According to r2SCAN, NaLa<sub>2</sub>(CO<sub>3</sub>)<sub>3</sub>F (space group #187) has a square root of the per-axis mean-square displacement (MSD) of Na at 0 K of 0.067 Å, a square root of the per-axis mean-square displacement (MSD) of La at 0 K of 0.033 Å, a square root of the per-axis mean-square displacement (MSD) of C at 0 K of 0.052 Å, a square root of the per-axis mean-square displacement (MSD) of O at 0 K of 0.063 Å and a square root of the per-axis mean-square displacement (MSD) of F at 0 K of 0.074 Å.

At the r²SCAN+U level, MgScMoO<sub>4</sub> (space group #74) shows a square root of the per-axis mean-square displacement (MSD) of Mg at 0 K of 0.049 Å, a square root of the per-axis mean-square displacement (MSD) of Sc at 0 K of 0.040 Å, a square root of the per-axis mean-square displacement (MSD) of Mo at 0 K of 0.032 Å and a square root of the per-axis mean-square displacement (MSD) of O at 0 K of 0.052 Å.

According to r²SCAN+rVV10, AgCd<sub>2</sub>AlTe<sub>4</sub> (space group #121) has a square root of the per-axis mean-square displacement (MSD) of Ag at 0 K of 0.054 Å, a square root of the per-axis mean-square displacement (MSD) of Cd at 0 K of 0.049 Å, a square root of the per-axis mean-square displacement (MSD) of Al at 0 K of 0.055 Å and a square root of the per-axis mean-square displacement (MSD) of Te at 0 K of 0.042 Å.

At the r²SCAN+rVV10 level, Ba<sub>2</sub>CaAg<sub>2</sub>S<sub>4</sub> (space group #12) shows a square root of the per-axis mean-square displacement (MSD) of Ag at 0 K of 0.049 Å, a square root of the per-axis mean-square displacement (MSD) of Ba at 0 K of 0.039 Å, a square root of the per-axis mean-square displacement (MSD) of Ca at 0 K of 0.052 Å and a square root of the per-axis mean-square displacement (MSD) of S at 0 K of 0.054 Å.

At the r2SCAN level, Ca<sub>3</sub>Ga<sub>3</sub>SbSi<sub>2</sub>O<sub>14</sub> (space group #150) shows a square root of the per-axis mean-square displacement (MSD) of Ca at 0 K of 0.056 Å, a square root of the per-axis mean-square displacement (MSD) of Ga at 0 K of 0.038 Å, a square root of the per-axis mean-square displacement (MSD) of Sb at 0 K of 0.031 Å, a square root of the per-axis mean-square displacement (MSD) of Si at 0 K of 0.043 Å and a square root of the per-axis mean-square displacement (MSD) of O at 0 K of 0.060 Å.

According to r2SCAN, MnThSe3 (space group Cmcm) has a square root of the per-axis mean-square displacement (MSD) of Mn at 0 K of 0.057 Å, a square root of the per-axis mean-square displacement (MSD) of Th at 0 K of 0.032 Å and a square root of the per-axis mean-square displacement (MSD) of Se at 0 K of 0.042 Å.

At the r2SCAN level, La<sub>2</sub>B<sub>8</sub>O<sub>15</sub> (space group #13) shows a square root of the per-axis mean-square displacement (MSD) of La at 0 K of 0.033 Å, a square root of the per-axis mean-square displacement (MSD) of B at 0 K of 0.048 Å and a square root of the per-axis mean-square displacement (MSD) of O at 0 K of 0.050 Å.

At the r2SCAN level, Co<sub>2</sub>NbGa (space group #225) shows a square root of the per-axis mean-square displacement (MSD) of Co at 0 K of 0.040 Å, a square root of the per-axis mean-square displacement (MSD) of Nb at 0 K of 0.032 Å and a square root of the per-axis mean-square displacement (MSD) of Ga at 0 K of 0.038 Å.

According to r2SCAN, ScZr3F15 (space group R-3c) has a square root of the per-axis mean-square displacement (MSD) of Sc at 0 K of 0.040 Å, a square root of the per-axis mean-square displacement (MSD) of Zr at 0 K of 0.032 Å and a square root of the per-axis mean-square displacement (MSD) of F at 0 K of 0.062 Å.

At the r²SCAN+rVV10 level, köttigite (Zn<sub>3</sub>(AsO<sub>4</sub>)<sub>2</sub>·8H<sub>2</sub>O) shows a square root of the per-axis mean-square displacement (MSD) of Zn at 0 K of 0.044 Å, a square root of the per-axis mean-square displacement (MSD) of H at 0 K of 0.133 Å, a square root of the per-axis mean-square displacement (MSD) of As at 0 K of 0.036 Å and a square root of the per-axis mean-square displacement (MSD) of O at 0 K of 0.064 Å.

According to r2SCAN, RuIrO<sub>4</sub> (space group #65) has a square root of the per-axis mean-square displacement (MSD) of Ru at 0 K of 0.027 Å, a square root of the per-axis mean-square displacement (MSD) of Ir at 0 K of 0.023 Å and a square root of the per-axis mean-square displacement (MSD) of O at 0 K of 0.048 Å.

According to r2SCAN, SrNb<sub>2</sub>O<sub>6</sub> (space group #12) has a square root of the per-axis mean-square displacement (MSD) of Sr at 0 K of 0.043 Å, a square root of the per-axis mean-square displacement (MSD) of Nb at 0 K of 0.033 Å and a square root of the per-axis mean-square displacement (MSD) of O at 0 K of 0.059 Å.

According to r2SCAN, hexagonal ZrO (space group #189) has a square root of the per-axis mean-square displacement (MSD) of Zr at 0 K of 0.031 Å and a square root of the per-axis mean-square displacement (MSD) of O at 0 K of 0.051 Å.

According to r2SCAN, orthorhombic Dy<sub>2</sub>TiO<sub>5</sub> has a square root of the per-axis mean-square displacement (MSD) of Dy at 0 K of 0.030 Å, a square root of the per-axis mean-square displacement (MSD) of Ti at 0 K of 0.036 Å and a square root of the per-axis mean-square displacement (MSD) of O at 0 K of 0.055 Å.

At the r2SCAN level, Mn<sub>2</sub>Fe<sub>21</sub>B<sub>6</sub> (space group #225) shows a square root of the per-axis mean-square displacement (MSD) of Mn at 0 K of 0.045 Å, a square root of the per-axis mean-square displacement (MSD) of Fe at 0 K of 0.040 Å and a square root of the per-axis mean-square displacement (MSD) of B at 0 K of 0.058 Å.

At the r2SCAN level, Mn<sub>3</sub>Fe<sub>2</sub>Ge<sub>3</sub> (space group #193) shows a square root of the per-axis mean-square displacement (MSD) of Mn at 0 K of 0.046 Å, a square root of the per-axis mean-square displacement (MSD) of Fe at 0 K of 0.041 Å and a square root of the per-axis mean-square displacement (MSD) of Ge at 0 K of 0.039 Å.

At the r2SCAN level, InPS<sub>4</sub> (space group #82) shows a square root of the per-axis mean-square displacement (MSD) of In at 0 K of 0.044 Å, a square root of the per-axis mean-square displacement (MSD) of P at 0 K of 0.049 Å and a square root of the per-axis mean-square displacement (MSD) of S at 0 K of 0.059 Å.

At the r²SCAN+U level, Sr<sub>3</sub>CoTi<sub>2</sub>O<sub>9</sub> (space group #164) shows a square root of the per-axis mean-square displacement (MSD) of Sr at 0 K of 0.039 Å, a square root of the per-axis mean-square displacement (MSD) of Co at 0 K of 0.032 Å, a square root of the per-axis mean-square displacement (MSD) of Ti at 0 K of 0.038 Å and a square root of the per-axis mean-square displacement (MSD) of O at 0 K of 0.058 Å.

At the r²SCAN+U level, CuCoPdO<sub>4</sub> (space group #74) shows a square root of the per-axis mean-square displacement (MSD) of Cu at 0 K of 0.045 Å, a square root of the per-axis mean-square displacement (MSD) of Co at 0 K of 0.033 Å, a square root of the per-axis mean-square displacement (MSD) of Pd at 0 K of 0.029 Å and a square root of the per-axis mean-square displacement (MSD) of O at 0 K of 0.049 Å.

At the r²SCAN+rVV10 level, KPrSiSe<sub>4</sub> (space group #4) shows a square root of the per-axis mean-square displacement (MSD) of K at 0 K of 0.071 Å, a square root of the per-axis mean-square displacement (MSD) of Pr at 0 K of 0.039 Å, a square root of the per-axis mean-square displacement (MSD) of Si at 0 K of 0.049 Å and a square root of the per-axis mean-square displacement (MSD) of Se at 0 K of 0.047 Å.

At the r2SCAN level, Mn<sub>2</sub>Ru(CN)<sub>6</sub> (space group #162) shows a square root of the per-axis mean-square displacement (MSD) of Mn at 0 K of 0.048 Å, a square root of the per-axis mean-square displacement (MSD) of Ru at 0 K of 0.035 Å, a square root of the per-axis mean-square displacement (MSD) of C at 0 K of 0.061 Å and a square root of the per-axis mean-square displacement (MSD) of N at 0 K of 0.069 Å.

According to r²SCAN+rVV10, Na3Bi (space group Fm-3m) has a square root of the per-axis mean-square displacement (MSD) of Na at 0 K of 0.085 Å and a square root of the per-axis mean-square displacement (MSD) of Bi at 0 K of 0.042 Å.

At the r²SCAN+rVV10 level, Ba6TeS4 (space group Cmcm) shows a square root of the per-axis mean-square displacement (MSD) of Ba at 0 K of 0.041 Å, a square root of the per-axis mean-square displacement (MSD) of Te at 0 K of 0.046 Å and a square root of the per-axis mean-square displacement (MSD) of S at 0 K of 0.057 Å.

According to r²SCAN+U, Co3(C2O4)(SeO3)2 (space group C2/m) has a square root of the per-axis mean-square displacement (MSD) of Co at 0 K of 0.043 Å, a square root of the per-axis mean-square displacement (MSD) of C at 0 K of 0.055 Å, a square root of the per-axis mean-square displacement (MSD) of Se at 0 K of 0.039 Å and a square root of the per-axis mean-square displacement (MSD) of O at 0 K of 0.061 Å.